Simulation summary

HSE06 predicts that K2ZnO2 (Ibam) has a theoretical energy gap of 3.7 eV.
HSE06 predicts that Cs2Se3S2 (P212121, No. 19) has a theoretical energy gap of 2.0 eV.
HSE06 predicts that ZrHg3Te2Br6 (P-3m1, No. 164) has a theoretical energy gap of 3.1 eV.
r²SCAN predicts that PdP (P63/mmc, No. 194) has a theoretical energy gap of 0.0 eV.